Task: estimate the DFT (PBE) result for a sheet of W3S4Se2.
Answer: computed energy band gap 1.9 eV

Q: What does rVV10 give for Pb2CoMgO4 (P4/mmm)?
A: The E_form is -1.2 eV per atom.

Q: What does RPBE give for dimanganese phosphide (Mn2P) (P-62m) (FM state)?
A: The magnetization M is 1.2 μ_B/atom.

Task: estimate the rev-vdW-DF2 result for TiV2 (Fd-3m).
Answer: DOS near E_F (about ±0.2 eV) 2.687 states/eV per atom

Q: What does GFN1-xTB (tight binding) give for ordered AlP0.5As0.5 (R3m) (ε_[11-20] = +1.5%, uniaxial)?
A: The volume is 22 Å³/atom.

Q: What does HSE06@PBE give for zinc-blende GaAs (F-43m) (-1.2% biaxial strain in the (110) plane)?
A: The computed energy band gap is 1.0 eV.
In experiments on unstrained GaAs (cubic, F-43m), the band gap is 1.35 eV.

Q: What does DFT-LDA give for WZrS3Se (P3m1) (-2.4% (0001) biaxial strain) (remark: doubtful)?
A: The DOS near E_F (about ±0.2 eV) is 0.183 states/eV per atom.

Task: estimate the r2SCAN meta-GGA result for Sn2PbSeTe2 (P3m1) (remark: doubtful).
Answer: effective mass of electrons 0.17 m0

Task: estimate the DFT-LDA result for BC8 tin (ε_[001] = +2%, uniaxial).
Answer: DOS near E_F (about ±0.2 eV) 0.307 states/eV per atom

Task: estimate the r2SCAN meta-GGA result for In3Al3N5P (P3m1).
Answer: a 3.381 angstrom, cell length c 17.16 angstrom, calculated density 5.145 g/cm³, mean nearest-neighbour distance 2.008 angstrom, minimum first-shell distance around P 2.422 angstrom and largest P–ligand distance in the first coordination shell 2.554 angstrom

Task: estimate the r2SCAN meta-GGA result for LiZnAuSn (F-43m).
Answer: calculated density 9.233 g/cm³, mean nearest-neighbour distance 2.830 angstrom, a 6.535 angstrom and mean Zn-site bond distance (CN = 8) 2.830 angstrom

Q: What does DFT (PBE) give for cubic strontium stannate?
A: The Hill-averaged Poisson ratio is 0.244, the longitudinal wave speed c_L in a polycrystal is 6.526 km/s, the transverse acoustic velocity v_T in polycrystalline form is 3.800 km/s and the Debye temperature (elastic) is 521.9 K.

Task: estimate the DFT (PBEsol) result for LiAgCl2 (R-3m) (-1% uniaxial strain along [0001]).
Answer: directionally averaged hole effective mass (harmonic mean) 0.969 m0, strain energy E_s 0.205 meV atom⁻¹ and uniaxial normal stress (compression negative) -0.324 GPa

Task: estimate the r2SCAN meta-GGA result for VPbS2 (P6_3/mmc).
Answer: computed energy band gap 0.0 eV

Task: estimate the SevenNet-l3i5+D3(BJ) (machine-learned potential) result for In4TeSe2S (P3m1).
Answer: bulk modulus B_0 23 GPa

Q: What does r2SCAN meta-GGA give for Ni3O4 (Fd-3m)?
A: The E_form is -1.0 eV per atom.

Task: estimate the r2SCAN meta-GGA result for ordered Ge1.5Si1.5N4 (Pm) (-1.6% (001) biaxial strain).
Answer: mean in-plane stress (negative in compression) -7.137 GPa

Task: estimate the DFT (PBE) result for WVO4 (Pmma) (ε_[100] = +1%, uniaxial).
Answer: magnetization M 0.2 μ_B/atom

Q: What does r2SCAN meta-GGA give for beta-sodium bisulfate (+2.4% shear, axes [100] and [010])?
A: The strain energy E_s is 0.535 meV atom⁻¹ and the shear stress component is 0.589 GPa.

Q: What does HSE06@PBE give for CsAgMgSe2 (P-4m2) (using the CsKMgSe2 cell parameters)?
A: The computed energy band gap is 1.2 eV.

Task: estimate the DFT (PBE) result for Te3MoO12 (R-3) ((0001) biaxial strain, ε_∥ = +1%, ε_⊥ = 0).
Answer: computed energy band gap 1.5 eV

Task: estimate the HSE06 hybrid DFT result for a sheet of Hf3SSe3Te2 (remark: doubtful: this k-mesh is coarse for a metal).
Answer: ionisation energy 5.3 eV

Q: What does r2SCAN meta-GGA give for tetragonal strontium carbide (ε_[110] = -3%, uniaxial)?
A: The strain energy E_s is 5.818 meV atom⁻¹ and the uniaxial normal stress (compression negative) is -3.439 GPa.

Q: What does DFT (PBE) give for Mo6NiRh (Pm-3) ((110) biaxial strain, ε_∥ = +2%, ε_⊥ = 0)?
A: The DOS near E_F (about ±0.2 eV) is 1.323 states/eV per atom, the strain energy E_s is 19.31 meV atom⁻¹ and the mean in-plane stress (negative in compression) is 10.12 GPa.

Task: estimate the DFT (PBE) result for YSc2InN4 (I-4m2) (-1.2% (110) biaxial strain).
Answer: perpendicular strain ε_⊥ along the (110) normal 0.687 %

Task: estimate the DFT-LDA result for In3GaNAs3 (Pm).
Answer: E_form -0.1 eV per atom

Task: estimate the HSE06@PBE result for Ba3PbNb2O9 (P6_3/mmc).
Answer: computed minimum vertical band gap 4.090 eV

Q: What does r2SCAN meta-GGA give for a 2D sheet of lead(II) oxide (PbO) (ε = +2% along the shortest lattice translation, zero transverse strain)?
A: The ionisation energy is 5.1 eV.

Task: estimate the HSE06 hybrid DFT result for wurtzite magnesium telluride (+3% (10-10) biaxial strain).
Answer: computed energy band gap 2.9 eV
In experiments on unstrained MgTe (β, wurtzite, P63mc), the band gap is 3.49 eV (direct).

Task: estimate the LAK result for L11 NiCu (R-3m).
Answer: magnetization M 0.3 μ_B/atom

Task: estimate the r²SCAN+D3(BJ) result for ordered ZnS0.5Se0.5 (P3m1) (at a pressure of 1 GPa).
Answer: volume 21 Å³/atom

Task: estimate the DFT (PBEsol) result for ordered Sn0.25Si0.25Ge0.5 (P3m1).
Answer: DOS near E_F (about ±0.2 eV) 0.060 states/eV per atom